{"compound": "MgCd2", "space_group": "C2/m", "system": "(001) plane strained biaxially by +1%", "method": "DFT (PBEsol)", "volume [Å³/atom]": 20.8}